First-principles data

When an O atom (neighbours Ga at 1.82 Å (which has 4 O), Ga at 1.83 Å (4 O); H at 2.03 Å; 2.03 Å from the defect) with the most spin in its sphere at interstitial H (charge 0; as H on metal; nearest metals Ga at 1.8 Å, Ga at 2.2 Å, Ga at 2.6 Å, Ga at 2.8 Å and Ga at 3.4 Å) in non-crystalline Ga₂O₃ is calculated with HSE06 on r2SCAN geometries (remark: a learned potential made the glass; this form is never the stable one in HSE06), the s-projected atomic spin population (PAW sphere) is 0.006 electrons and the spin-up minus spin-down p occupancy of the atom's PAW sphere is 0.336 electrons.

When the 96 O atoms in a-InGaZnO₄ at a low density of 4.75 g/cm³ (defect-free, quenched sample 4) is calculated with r2SCAN with semicore states (remark: such values missed their lab check; a learned potential made the glass), the ¹⁷O C_Q magnitude averaged over all sites is 4.33 MHz, the ⟨abs(C_Q)⟩ of ¹⁷O over the 73 sites with 3 metal–O bonds each is 4.84 MHz and the ⟨abs(C_Q)⟩ of ¹⁷O over the 22 sites with 4 metal–O bonds each is 2.55 MHz.

When a loss peak (mostly the Si-H stretch of SiH bonded to three Si; the lower in wavenumber of 2 such) in the infrared difference spectrum (after less before, reacting groups only, field normal to the surface, 20 cm-1 line width) of the step SiHCl3(g) → SiHCl2* + Cl* (at two bonded surface atoms (bare Si and bare Si)) on otherwise H-terminated Si(110) (1.3 nm² cell) is calculated with r2SCAN+rVV10 (remark: the product may have lower forms), the harmonic wavenumber is 2135 1/cm.

We ran r2SCAN on one Cl atom captured by the Ta monovacancy in Ta₂N [P3̄1m] (Cl next to 5 Ta and 4 N) (remark: rough, from a coarse k-mesh) and found that its relaxation volume ΔV_rel is 3.9 Å^3.

We ran r2SCAN ΔSCF on HSE06 geometries on an O atom (bonded to 1 Si at 1.61 Å and 1 Hf at 1.93 Å with an angle of 156°; 1.5 Å into the amorphous SiO2 from the SiO2/HfO2 interface nearest the channel's upper face) in a stack of Al-doped HfO₂/SiO₂ dielectric stack on the (001) surface of silicon (remark: atoms' shifts narrowly missed their lab check; one small model of the interface; a final state kept from drawing electrons into an empty level) and found that its ΔEB(O 1s) relative to the average inside the amorphous SiO₂ on the upper channel face is -0.68 eV.

When one CO molecule in glassy SiO₂ is calculated with transition-state theory on r2SCAN on r2SCAN+rVV10 geometries (remark: not checked against measurements; a learned potential made the glass; uncertain by an order of magnitude or more; a real film may be far more permeable), the base-10 logarithm of the dilute-gas permeability P in mol/(m s Pa) at 25 °C, median across 5 cells is -33.0, the base-10 logarithm of the dilute-gas permeability P in mol/(m s Pa) at 200 °C, median across 5 cells is -26.6, the base-10 logarithm of the dilute-gas permeability P in mol/(m s Pa) at 400 °C, median across 5 cells is -23.2 and the base-10 logarithm of the dilute-gas permeability P in mol/(m s Pa) at 900 °C, median across 5 cells is -19.7.

We ran rev-vdW-DF2 on CH3NH2 adsorbed on Si-terminated ZrSi2(021) (axes c < a < b) (remark: this method missed its lab check on binding energies) and found that its ΔG_ads (harmonic approximation, 200 °C, 10 Pa) is 0.20 eV, its ΔG_ads (harmonic approximation, 300 °C, 10 Pa) is 0.44 eV and its ΔG_ads (harmonic approximation, 400 °C, 10 Pa) is 0.69 eV.

We ran HSE06 on a triply Ge-backbonded Ge dangling-bond defect with additional H close to where Al₂O₃ meets the (001) face of germanium (0.3 Å into the Ge from interface 1, the upper (001) face of Ge against Al2O3) (remark: one site in one model; includes a wider rearrangement of the stack; a lower structure may be missing; not checked against measurements) and found that its passivation energy relative to H₂ molecules (negative if exothermic) with the Fermi level at Ge midgap is 0.68 eV.

We ran r2SCAN+rVV10 on a structurally rearranged, initially clean (001) face of monoclinic HfO₂ that has adsorbed 0.9 HCl molecules per square nanometer (1.05 nm² cell) (remark: from a provisional projection) and found that its mean ICOHP per Cl–Hf bond, added Cl with 2 Hf neighbours is -3.16 eV and its mean BO(Cl–Hf) by ICOBI, added Cl bonded to 2 Hf is 0.46.

We ran ωB97M-V/SMD//B3LYP-D4 on the aqueous cleavage of the Al-N bond of Al(OH)2(H2O)-NHAl(OH)2(H2O) (a cluster model of AlN) by H2O2 (keeping its O-O bond) (3 further explicit waters, etchant at 1 mol/L, a path on which the metal first binds the new group) (remark: this method missed its lab check; includes the metal's uptake of water; the metal may hold too few waters; forms with a further bridge, which can be much lower, were left out) and found that its relative Gibbs energy of the post-reaction complex (25 °C, separated reactants as zero) is -24.0 kJ mol⁻¹.

We ran r2SCAN with HSE06 band edges + a polaron self-interaction correction on potassium replacing zirconium (K_Zr) in polar orthorhombic ZrO₂ (remark: a charge may not be stable; such peaks were too low in GaN) and found that its emission maximum assuming radiative electron capture by a center of charge -2 is 2.55 eV.

We ran RPBE on rescaled PBEsol geometries on a suspended 0.86 nm diameter [101̄0]-oriented nanowire of Co [P6₃/mmc] (24 atoms per repeat) (remark: this method missed its lab check on elements' work functions) and found that its work function is 4.15 eV.

We ran HSE06 on r2SCAN geometries on an O atom (bonded to 1 In, 1 Ga and 2 Zn; 3.08 Å from the defect) at interstitial H (charge -1; as H on metal; nearest metals Zn at 1.7 Å, Ga at 1.7 Å, Zn at 2.8 Å, Zn at 2.9 Å and Ga at 3.1 Å) in amorphous indium gallium zinc oxide with an atomic ratio of In:Ga:Zn = 5:1:3 (remark: such values missed their lab check; a learned potential made the glass; usually not the lowest form at this charge; includes a lasting rearrangement of the glass) and found that its C_Q(¹⁷O) is 2.32 MHz.

We ran PBE0-D3(BJ)/SMD//B3LYP-D4 on the aqueous cleavage of the Si-Si bond of SiH2-SiH2 in the ring SiH2(SiH2)5 (a cluster model of amorphous silicon) by water (3 further explicit waters, in pure water, associative path) (remark: this method missed its lab check; the change with temperature is unreliable) and found that its decadic logarithm of the Eyring–Polanyi rate per bond in s⁻¹ at 80 °C in neat water is -6.6 and its decadic logarithm of the Eyring–Polanyi rate per bond in s⁻¹ at 160 °C in neat water is -4.6.

We ran PBE0-D3(BJ) on the gas-phase reaction [MgEt2]2 → 2 MgEt2 (remark: not checked against measurements) and found that its dissociation enthalpy (T = 298 K) is 118.5 kJ mol⁻¹ and its reaction entropy ΔSr (298 K, 1 bar) is 181 J/(mol K).

We ran B3LYP-D4/C-PCM on the intermediate in the aqueous cleavage of the Ge-Ge bond of GeH2(GeH3)-GeH3 (a cluster model of germanium) by NH2O⁻ (3 further explicit waters, etchant at 1 mol/L, direct path with no adduct; at this point: with the bond broken and a new group on the center) and found that its Ge–Ge distance to the leaving group is 5.132 angstrom, its new Ge–O bond length is 1.860 angstrom and its angle between the newly formed bond and the leaving-group bond is 56 °.